Calculations on a Vac_Y (q = 0) center in Y₃NTe₃ in P2₁/c (site 4e at 0.34 0.09 0.8, Y-rich) with r2SCAN+rVV10 yield a formation energy of 6.95 eV.
Calculations on a random alloy of MoS0.229Se1.771 in R3m with r2SCAN+rVV10 yield a formation enthalpy of -0.78 eV/atom.